Computed values

gas-phase dissociative ionization e⁻ + SiMe2(OSiH3) → SiMe(OSiH3)⁺ + CH3 + 2 e⁻
functional: r2SCAN-D4//ωB97X-D3(BJ)
remark: not checked against measurements
thermochemical threshold energy at 0 K: 10.09 eV

the gas-phase dissociative ionization e⁻ + Sb(OMe)2 → Sb(OMe)⁺ + OCH3 + 2 e⁻
functional: PBE0-D3(BJ)//ωB97X-D3(BJ)
remark: not checked against measurements
thermochemical threshold energy at 0 K: 10.45 eV

the gas-phase dissociative ionization e⁻ + TeHCl → TeCl⁺ + H + 2 e⁻
functional: ωB97M-V//ωB97X-D3(BJ)
remark: not checked against measurements
thermochemical threshold energy at 0 K: 11.43 eV

gas-phase EI fragmentation RuHF3 + e⁻ → [RuF3]⁺ + H + 2e⁻
functional: ωB97M-V//ωB97X-D3(BJ)
remark: not checked against measurements; a ground state's spin is unsure
thermochemical threshold energy at 0 K: 13.03 eV

gas-phase dissociative ionization e⁻ + BH2(NHtBu) → BH(NHtBu)⁺ + H + 2 e⁻
functional: r2SCAN-D4//ωB97X-D3(BJ)
remark: not checked against measurements
thermochemical threshold energy at 0 K: 10.61 eV

reaction SiFClBrI(g) + e⁻ → SiFClI⁺(g) + Br⁻(g) + e⁻
functional: PBE0-D3(BJ)//ωB97X-D3(BJ)
remark: not checked against measurements
thermochemical threshold energy at 0 K: 8.49 eV

gas-phase dissociative electron attachment e⁻ + MoCl2(OMe) → MoCl(OMe)⁻ + Cl
functional: CCSD(T)//ωB97X-D3(BJ)
remark: not checked against measurements
thermochemical threshold energy at 0 K: 2.71 eV

dissociative attachment of a free electron to V(O)H (gas phase, products VH⁻ and O)
functional: CCSD(T)//ωB97X-D3(BJ)
remark: not checked against measurements; some of this molecule's thresholds have a large triples correction
thermochemical threshold energy at 0 K: 5.96 eV

dissociative attachment of a free electron to RuOI (gas phase, products RuO⁻ and I)
functional: CCSD(T)//ωB97X-D3(BJ)
remark: not checked against measurements; some of this molecule's thresholds have a large triples correction; a ground state's spin is unsure
thermochemical threshold energy at 0 K: 1.06 eV

reaction SiClBr$_2$I(g) + e⁻ → SiBr$_2$I⁺(g) + Cl⁻(g) + e⁻
functional: ωB97M-V//ωB97X-D3(BJ)
remark: not checked against measurements
thermochemical threshold energy at 0 K: 8.32 eV

the gas-phase dissociative ionization e⁻ + Sc(OMe) → Sc + OCH3⁺ (rearranged) + 2 e⁻
functional: ωB97M-V//ωB97X-D3(BJ)
remark: not checked against measurements; unsure, as CCSD(T) disagrees
thermochemical threshold energy at 0 K: 11.52 eV

gas-phase dissociative ionization e⁻ + YMeCl2 → YCl2 + CH3⁺ + 2 e⁻
functional: PBE0-D3(BJ)//ωB97X-D3(BJ)
remark: not checked against measurements
thermochemical threshold energy at 0 K: 12.81 eV